formula	space group	system	theory	electron affinity [eV]
In2Al2AsSb3	P1	(010) surface, 4.4 Å film	r2SCAN meta-GGA	3.62
CdCl2	R-3m	sheet, 5 layers	r²SCAN+D3(BJ)	4.05
CsNa2Bi	#164	(10-11) surface, 8.9 Å film	sX-LDA	2.66
double perovskite La2NiTiO6	-	(010) surface, 11.1 Å film	r2SCAN meta-GGA	3.37